With r2SCAN, we obtain for SiC (carborundum) (F-43m, cubic) (shear plane (110), shear direction [1-10], remaining stresses zero) a d_min(Si–C) at peak stress (neighbor pairs of the unstrained lattice) of 1.91 angstrom and a largest separation of initially neighbouring silicon and carbon atoms at the highest stress reached of 1.96 angstrom.